DFT results

- clean (111) surface of rhodium, W atom (bonded to 5 Cl, and to 3 Rh of the surface) of intact adsorbed WCl5, at a coverage of 1.01/nm²: PBEsol ΔSCF on r²SCAN+rVV10 geometries (remark: not checked against measurements; includes a rearrangement of the slab; may be in another magnetic state; at best metastable, as a reacted form is lower; less sure for a transition metal in a compound) core-level W 4f7/2 binding-energy shift (relative to W bonded to 6 F in gaseous WF6, after adding the adsorbate-free surface's work function) -7.66 eV